amorphous SiO2 with 4.1 OH per nm², band of the N-C stretch of CH3 bonded to N (mixed with the C-C stretch of CH3 bonded to C; one mode per cell) at the reacting site after the step (O)2Hf(NEtMe)2* + H2O → (O)2Hf(NEtMe)(OH)* + HNEtMe (earlier: Hf(NEtMe)4 binds at O-H and loses NEtMe as HNEtMe, then the grafted group loses NEtMe as HNEtMe to another O-H), 1.5 nm² cell by r²SCAN+rVV10 (remark: such values missed their lab check in r2SCAN+rVV10; one small patch, and a learned potential made the glass; the product may have lower forms) => ω_harm 1000 cm^-1